First-principles data

amorphous ternary oxide containing indium and gallium in a mole ratio of 1 to 1, In atom (bonded to 6 O; 3.03 Å from the defect) at an O vacancy holding two H (charge +2; as one H on metal and a hydroxyl; the missing O was bonded to 2 In and 1 Ga; nearest metals Ga at 1.8 Å, In at 2.3 Å, In at 2.9 Å, In at 3.7 Å and Ga at 3.7 Å) by HSE06 on r2SCAN geometries (remark: such values missed their lab check, which had only other elements; a learned potential made the glass) => C_Q(¹¹⁵In) 176 MHz
initially bare hexagonal La2O3(0001), after adsorbing 1.7 HF per nm², 1.20 nm² cell by r2SCAN+rVV10 (remark: a rebuilt layer, which a real surface needn't reach) => ⟨q_Bader⟩ before modification, surface O sites taking up 1 added H -1.38 e, mean QTAIM (Bader) atomic charge of surface O in the modified surface, 1 added H attached -1.30 e, average backbond length to La before the modification for surface O bound to 1 of the added H (intact backbonds only) 2.348 Å, average backbond length to La after the modification for surface O bound to 1 of the added H (intact backbonds only) 2.514 Å
free-standing wz-ZnO(0001) (bulk space group P6_3mc, thickness of 7 cation layers), 2×2 cell, with 2 × (OH⁻ added on the positive face and H⁺ added on the negative face), doped with 1 Ga for Zn and 1 N for O per 36 Å² cell, dopants in the middle layers by r2SCAN on r2SCAN+rVV10 geometries (remark: not checked against measurements) => solution energy (taking up β-Ga2O3 and NH3 and giving off wurtzite ZnO and H2O) 1.480 eV per Ga
rhombohedral indium gallium zinc oxide (ZnInGaO₄) in R3m, Co_In, ordered model, neutral, 1e20 defects/cm³, 300 K, relaxation-time approximation by r2SCAN + T-matrix and Boltzmann transport (remark: this method missed its lab check; the real, disordered material conducts heat much less well) => phonon mean-free-path threshold below which 50% of heat conduction occurs 180 nm
the reaction AlH(CH3)2* → Al(CH3)2* + H* on Al/Ni-terminated NiAl(110) precovered with 2.4 acac per nm², 1.64 nm² cell, acac: acetylacetonate by RPBE//rev-vdW-DF2 (remark: the layer rearranges into a lower form than its reference) => reverse activation energy relative to the separately adsorbed products 0.48 eV
α-quartz SiO2 in P3221, S on O's site next to Sn on Si's site, charge -1, spin 1/2, about C1 symmetry, nucleus: Si with 4 O at 1.57 to 1.63 Å, 3.37 Å from the atom with the most spin by DD-PBE0 on HSE06 geometries (remark: the isotropic part lacks core polarization) => ²⁹Si isotropic hyperfine coupling constant -7.64 MHz, anisotropic HF interaction constant b for ²⁹Si (defined by A∥ = a + 2b) -0.46 MHz
pyridine adsorbed on GaN(0001), with three F for every four top Ga atoms, coverage 0.95 per nm², intact by ωB97M-V//r2SCAN+rVV10 (remark: not checked against measurements; the slab has an unscreened polarization field; a bond of the surface opens) => electronic adsorption energy ΔE_ads, exothermic negative -2.11 eV
Langmuir–Hinshelwood step cyclo[C(CH₃)(O)CHCCHCH](a) + O(a) → cyclo[C(CH₃)(O)CHCCCH](a) + OH(a) over Rh(100) by harmonic transition-state theory on rev-vdW-DF2 (remark: this method missed its lab check on barriers) => lg(kf/s⁻¹) at 200 °C, site-normalised, unit coverages 1.4, lg(kf/s⁻¹) at 300 °C, site-normalised, unit coverages 3.4, lg(kf/s⁻¹) at 400 °C, site-normalised, unit coverages 4.8, log10 of the site-normalized backward rate constant in s⁻¹ at unit coverages, 300 °C 4.4